crystal & space group & system & functional & remark & result \\
\hline
tetragonal MnZn2CoSe4 & No. 111 & +0.75% [001] uniaxial strain & GGA-PBEsol & doubtful & density of states within about 0.2 eV of the Fermi level 0.569 states/eV per atom; spin polarisation near the Fermi level 100 %; largest spin moment on one atom 3.364 μB; energy relative to the unstrained cell 0.240 meV/atom; uniaxial stress, positive in tension 0.263 GPa \\
tetragonal ZrTaFe2 & No. 123 & - & GGA-PBEsol & - & density of states within about 0.2 eV of the Fermi level 0.719 states/eV per atom; mean Fermi velocity 3.294 10⁵ m/s; shear modulus (Hill average) 65.74 GPa; Young's modulus (Hill average) 177.7 GPa; elastic constant C11 317.3 GPa; elastic constant C12 136.8 GPa \\
Pd4Ag3 & I4/mmm & - & HISS & - & density of states within about 0.2 eV of the Fermi level 0.326 states/eV per atom \\
cubic Gd3AlC & No. 221 & - & optB88-vdW+U+SOC & - & density of states within about 0.2 eV of the Fermi level 0.518 states/eV per atom; largest spin moment on one atom 6.862 μB; largest orbital moment on one atom, in size 0.005 μB \\
orthorhombic Nb2Au3 & No. 71 & - & vdW-DF2 & - & density of states within about 0.2 eV of the Fermi level 0.740 states/eV per atom \\
orthorhombic V2TaSn & No. 63 & -2.25% equibiaxial strain in (001), other strain components zero & BEEF-vdW & - & density of states within about 0.2 eV of the Fermi level 0.901 states/eV per atom; energy relative to the unstrained cell 20.68 meV/atom; mean in-plane stress, positive in tension -9.133 GPa \\
tetragonal Ti2Cu3Ga & No. 123 & - & HSE & doubtful & density of states within about 0.2 eV of the Fermi level 0.366 states/eV per atom \\
tetragonal Co4Rh & No. 87 & (001)-plane biaxial strain: +1% & HSE & - & density of states within about 0.2 eV of the Fermi level 0.470 states/eV per atom; spin polarisation near the Fermi level -51.15 %; largest spin moment on one atom 2.109 μB; energy relative to the unstrained cell 0.958 meV/atom; mean in-plane stress, positive in tension 1.101 GPa \\
trigonal InSnSb & No. 156 & +1.5% [0001] uniaxial strain & OFR2 & - & density of states within about 0.2 eV of the Fermi level 0.386 states/eV per atom; mean Fermi velocity 8.988 10⁵ m/s; uniaxial stress, positive in tension 0.475 GPa \\
Ti2Rh2Co3Ni & Fmmm & - & GGA-PBEsol & - & density of states within about 0.2 eV of the Fermi level 1.124 states/eV per atom \\
tetragonal AgCuGa4 & No. 123 & - & LDA (VWN) & - & density of states within about 0.2 eV of the Fermi level 0.290 states/eV per atom \\
tetragonal CoNiIn2 & No. 123 & - & PBEsol+SOC & - & density of states within about 0.2 eV of the Fermi level 0.517 states/eV per atom; largest spin moment on one atom 0.751 μB; largest orbital moment on one atom, in size 0.051 μB \\
tetragonal Sc5Co4Cu & No. 123 & - & HSE & - & density of states within about 0.2 eV of the Fermi level 0.248 states/eV per atom \\
hexagonal dihafnium sulfide (Hf2S) & No. 194 & (0001)-plane biaxial strain: +0.75% & MS-B86bl & - & density of states within about 0.2 eV of the Fermi level 0.420 states/eV per atom; energy relative to the unstrained cell 1.313 meV/atom; mean in-plane stress, positive in tension 1.716 GPa \\
tetragonal TiNiCuSi2 & No. 119 & - & r²SCAN+rVV10 & - & density of states within about 0.2 eV of the Fermi level 0.361 states/eV per atom \\
tetragonal LaIr2B2N & No. 139 & - & GGA-PBEsol & - & density of states within about 0.2 eV of the Fermi level 0.191 states/eV per atom; shear modulus (Hill average) 100.1 GPa; Young's modulus (Hill average) 264.3 GPa; elastic constant C11 354.2 GPa; elastic constant C12 188.8 GPa; elastic constant C13 189.9 GPa \\